Calculated properties

Within HSE06, ordered Al0.8In0.2P0.4Sb0.6 (Imm2) (remark: doubtful: it includes the strain energy of another functional's geometry) is found to have a mixing enthalpy with respect to Imm2 In5P2Sb3 and Imm2 Al5P2Sb3 of 12.95 meV per atom.